First-principles data

| crystal | space group | functional | volume [Å³ per atom] |
|---|---|---|---|
| Cs3RbPd2Te4 | #5 | r2SCAN | 38.2 |